DFT results

| Formula | Symmetry | System | Theory | Remark | Result |
|---|---|---|---|---|---|
| Si(100)-(2×1) with the dangling bond of every dimer atom saturated by one H | - | C atom (in C2H6N; bonded to 3 H and N; one of 2 alike) of reacted Sn(NMe2)4 (split into C6H18N3Sn (on Si) and C2H6N (on Si)), adsorption density 0.85 nm⁻² | PBEsol ΔSCF on r2SCAN+rVV10 geometries | its lab check passed, but had no case like this; other products may be lower | C 1s XPS peak position on a binding-energy scale zeroed at the adsorbate-free surface's vacuum level and calibrated with one measured line 289.71 eV |
| bare RuAl (110) substrate | - | Cl atom (bonded to W; one of 3 alike) of intact adsorbed WCl6, adsorption density 1.00 nm⁻² | r2SCAN on r2SCAN+rVV10 geometries | at best metastable, as a reacted form is lower | ground-state Bader charge of Cl -0.46 e |
| wurtzite gallium nitride | - | substitutional Na on the Ga site, charge 0, spin 1, about Cs symmetry, nucleus: N with 3 Ga at 1.87 to 1.88 Å and 1 Na at 2.18 Å, 3.64 Å from the atom with the most spin | HSE | - | smallest-magnitude principal value of the ¹⁴N hyperfine tensor 0.25 MHz; nitrogen-14 hyperfine interaction tensor eigenvalue with the middle absolute value 0.51 MHz; ¹⁴N hyperfine A-tensor eigenvalue with the largest absolute value 4.72 MHz; core-polarization contribution to the ¹⁴N isotropic hyperfine coupling constant -1.53 MHz |
| Pca2₁ ZrO2 with 6.25% Lu on cation sites, compensated by vacancies on 1.56% of O sites | - | fully relaxed, single Zr30Lu2O63 SQS | LDA | not checked against measurements | calculated band gap (counting any defect levels) 3.3 eV |
| alpha-alumina | R-3c, no. 167 | substitutional C on the O site, charge +1, spin 1/2, about C1 symmetry, nucleus: Al with 5 O at 1.85 to 2.00 Å and 1 C at 2.06 Å, 2.06 Å from the atom with the most spin | HSE | this charge is never the stable one; the isotropic part lacks core polarization | isotropic hyperfine parameter a for ²⁷Al 47.5 MHz; ²⁷Al anisotropic hyperfine constant b (A∥ = a + 2b) 7.52 MHz |
| amorphous In-Ga mixed oxide with a molar In-to-Ga ratio of 3:1 | - | O atom (bonded to 2 In and 2 Ga; 3.53 Å from the defect) at interstitial H (charge -1; as a hydroxyl; nearest metals In at 2.4 Å, In at 2.5 Å, In at 2.6 Å, Ga at 2.9 Å and In at 2.9 Å) | r²SCAN | such values missed their lab check; a learned potential made the glass; it may ionize in a larger cell; metals trap two of the electrons, and in HSE06 such forms are almost never as stable as charge +1 | nuclear quadrupole coupling constant C_Q of ¹⁷O -3.58 MHz; quadrupolar asymmetry 0.39 |
| β-Ga2O3 | C2/m | As on O's site, charge +2, spin 1/2, on the O site with 3 Ga at a mean 1.91 Å, about C1 symmetry, nucleus: O with 3 Ga at 1.86 to 1.96 Å, 2.66 Å from the atom with the most spin | DD-PBE0 on HSE06 geometries | this charge is never the stable one | ¹⁷O Fermi contact term -41.3 MHz; anisotropic part b of the ¹⁷O hyperfine interaction (A∥ = a_iso + 2b) -11.7 MHz; ¹⁷O nuclear quadrupole coupling e²Qq/h 4.50 MHz; site spin magnetisation (Voronoi-cell integration) 0.076 electrons |
| α-cristobalite SiO2(101) surface with 4.9 NH2 groups per nm² | - | reaction N-H* + RuO4 → N-RuO3(OH)*, lateral cell area: 1.63 nm² | optB88-vdW//r2SCAN+rVV10 | not checked against measurements; the slab has a lower form; the surface is metastable, as it has a lower form | energy change from isolated reactants to adsorbed products, surface annealed 0.31 eV |
| [TiOF(H2O)4]⁺ cation in water | - | octahedral, S = 0 | B3LYP-D4/C-PCM with 12 explicit outer waters | - | av. Ti–F bond distance 1.874 angstrom; average Ti–O(oxo) bond length 1.645 angstrom; mean Ti–O(aqua) distance 2.184 angstrom; nHB donated to outer-shell waters 8; number of H-bonds accepted by the solute from the outer waters 4 |
| MoBr2(ads) → MoBr(ads) + Br(ads) on MoSi2(112) (tetragonal, Si termination, O precoverage 12.1 nm⁻²) | - | simulation cell of 1.24 nm² in the surface plane | harmonic transition-state theory on rev-vdW-DF2 | this method missed its lab check on clean surfaces' barriers; the surface itself rearranges; the layer rearranges into a higher form than its reference, and a lower one may exist; the layer has a lower arrangement that the search missed; the saddle has no imaginary mode on a rigid slab; may include a further rebuilding of the surface; the products may have a lower form, or attract | common logarithm of the rate constant of the back reaction in s⁻¹ per site, at 300 °C and unit coverages 6.7 |
| zinc-blende ZnSe | - | N in an interstitial position | r2SCAN with HSE06 band edges | a lower state may be missing; the host's gap may be too narrow | transition level ε(+/0) measured from the VBM 0.70 eV; transition level ε(+/0) measured down from the CBM 1.72 eV; transition level ε(0/-) measured from the VBM 1.84 eV; transition level ε(0/-) measured down from the CBM 0.58 eV |
| bulk solid phase of In2O3 | Ia-3 | etch reaction 1/2 In2O3(s) + 3 Htfac(g) → In(tfac)3(g) + 1.5 H2O(g) (tfac = trifluoroacetylacetonate) | rev-vdW-DF2//r2SCAN+rVV10 | only r2SCAN+rVV10 has a lab check's verdict | net reaction energy per atom removed 0.04 eV |